{"compound": "1T-SnSSe", "system": "two-dimensional structure, number of layers: 4", "method": "PBE+D3(BJ)", "mean distance to the nearest neighbour [Å]": 2.642, "height between the outermost atoms [Å]": 20.90, "mean spacing of the layers [Å]": 5.940}
{"compound": "Sb2S3", "space_group": "Pnma", "system": "sheet, 2 layers", "method": "PBE+D3(BJ)", "mean distance to the nearest neighbour [Å]": 2.529, "height between the outermost atoms [Å]": 10.45, "mean spacing of the layers [Å]": 5.632}
{"compound": "In5P3Sb2(11-20) surface", "space_group": "R3m", "system": "4.3 Å thick film", "method": "DFT (r2SCAN)", "mean distance to the nearest neighbour [Å]": 2.582, "distance between the film's outermost nuclei [Å]": 3.271, "shortest distance between two atoms [Å]": 2.484}
{"compound": "TiWC(11-20) surface", "space_group": "P3m1", "system": "4.5 Å thick film", "method": "DFT-PBE", "mean distance to the nearest neighbour [Å]": 2.048, "distance between the film's outermost nuclei [Å]": 3.038, "shortest distance between two atoms [Å]": 2.020}